Computed values

* a free-standing (110) film of 4 cation layers cut from non-polar orthorhombic (Pbcn) ZrO2, indexed on a 5.0 × 5.6 × 5.2 Å cell, with 3 H2O taken up on each face per 39 Å² cell: PBEsol on r2SCAN+rVV10 geometries (remark: the same calculation in r2SCAN+rVV10 missed its lab check; the Pbcn crystal isn't quite a minimum; the bare film is only metastable; it may have no barrier to the lower form; only metastable) energy change from the bare film (per H2O taken up, negative if favorable) -1.395 eV
* free-standing (111) slab of nonpolar orthorhombic (Pbcn) HfO₂ with 5 cation layers, indexed on a 4.9 × 5.7 × 5.2 Å cell, with 2 × (O replaced by NH) on each face per 48 Å² cell: LDA on r2SCAN+rVV10 geometries (remark: not checked against measurements; the bare film is only metastable; it may have no barrier to the lower form; only metastable) energy change from the bare film (per O replaced by NH, taking up NH3 and giving off H2O, negative if favorable) 0.932 eV
* a free-standing (001) film of 6 cation layers cut from antipolar orthorhombic (Pbca) Hf0.5Zr0.5O2, indexed on a 10.0 × 5.2 × 5.1 Å cell, Hf and Zr in alternate planes, with 2 × (O replaced by NH) on each face per 53 Å² cell: r2SCAN+rVV10 (remark: not checked against measurements; the bare film is only metastable) energy change from the bare film (per O replaced by NH, taking up NH3 and giving off H2O, negative if favorable) 1.124 eV